Calculated properties

formula & method & remark & result \\
\hline
O diffusion along the bcc Mo Σ3[1-10](112) STGB & DFT (r2SCAN) & this method missed its lab check & sum of migration energy along [1-10] and any defect formation energy 1.03 eV; sum of migration energy along [11-1] and any defect formation energy 1.34 eV \\
Ni migration along the Σ5 (210)[001] symmetric tilt grain boundary in fcc Cu & DFT (PBEsol) & the same calculation in r2SCAN missed its lab check; may depend on the cell's width & sum of migration energy along [001] and any defect formation energy 0.93 eV; activation energy in the easiest direction minus the bulk value -1.46 eV; difference between grain-boundary and bulk activation energies plus segregation energy (lowest-barrier direction) -1.45 eV \\
volume diffusion of Ga in fcc Al & DFT (PBEsol) & the same calculation in r2SCAN missed its lab check & Q (formation + migration) 1.32 eV \\
O diffusion along the Σ5 (001) twist grain boundary in fcc Rh & DFT (r2SCAN) & this method missed its lab check & sum of migration energy along [310] and any defect formation energy 1.21 eV; sum of migration energy along [-130] and any defect formation energy 1.21 eV; activation energy in the easiest direction minus the bulk value -0.32 eV; difference between grain-boundary and bulk activation energies plus segregation energy (lowest-barrier direction) -1.66 eV \\
Cu diffusion along the Σ9 (221)[1-10] symmetric tilt grain boundary in fcc Au & DFT (PBEsol) & the same calculation in r2SCAN missed its lab check & sum of migration energy along [1-10] and any defect formation energy 0.73 eV; sum of migration energy along [11-4] and any defect formation energy 1.17 eV \\
N diffusion along the (11-21)[1-100] symmetric tilt grain boundary in hcp Ru & RPBE & the same calculation in r2SCAN missed its lab check & sum of migration energy along [1-100] and any defect formation energy 0.83 eV; sum of migration energy along [11-2-6] and any defect formation energy 0.83 eV; activation energy in the easiest direction minus the bulk value -0.05 eV; difference between grain-boundary and bulk activation energies plus segregation energy (lowest-barrier direction) -0.57 eV \\
GB self-diffusion in hcp Ti (along the (11-21)[1-100] symmetric tilt GB) & RPBE & the same calculation in r2SCAN missed its lab check & sum of migration energy along [1-100] and any defect formation energy 1.68 eV; sum of migration energy along [11-2-6] and any defect formation energy 1.68 eV \\